r2SCAN meta-GGA gives nickel niobium phosphide (NiNbP2) (space group P63/mmc) a DOS near EF (about ±0.2 eV) of 0.394 states/eV per atom. HSEsol gives VWRhPt (space group Pmmm) (+1.5% shear strain between [100] and [001]) (remark: without LO-TO splitting) a highest Γ-point phonon frequency of 254 cm⁻¹. In the lab, unstrained SrPtGe3 (BaNiSn3 type, I4mm) shows a band gap of 0 eV (a metal, no gap). HSE06 hybrid DFT gives strontium platinum germanide (SrPtGe3) (space group I4mm) (+3.6% strain along the [001] axis, no transverse cell relaxation) a calculated band gap of 0.00 eV. DD-PBE0 gives HfTiN2O (space group I4mm) a calculated band gap of 1.96 eV. MS2 gives the Mo-Ir-Rh compound Mo2IrRh (space group P4/mmm) an atomic volume of 14.5 Å^3/atom. r2SCAN meta-GGA predicts that orthorhombic InVO4 ((100) plane strained biaxially by -0.75%) has a longest O–X distance (X = first-shell neighbor) of 1.773 Å and an out-of-plane strain ε⊥ for the (100) orientation of 0.515 %. r2SCAN meta-GGA predicts that copper silver germanide (CuAg7Ge) (space group Imm2) has an average distance from Ag to its 12 nearest neighbors of 2.872 Å. GFN1-xTB (tight binding) predicts that Pb4HgTeSe4 (space group I4/m) has a bulk modulus of 82 GPa. GGA-PBEsol gives lutetium niobium sulfide (LuNbS4) (space group C2/c) an enthalpy of formation of -1.32 eV per atom. r2SCAN meta-GGA gives Li4Se3S (space group P3m1) an atomic volume of 18.7 Å^3/atom. WC predicts that Mg2CdC3N6 (space group C2/m) has a calculated band gap of 2.88 eV. SevenNet-l3i5+D3(BJ) (machine-learned potential) predicts that rubidium lead thallium bromide (RbPbTlBr6) (space group P312) has an atomic volume of 38.3 Å^3/atom.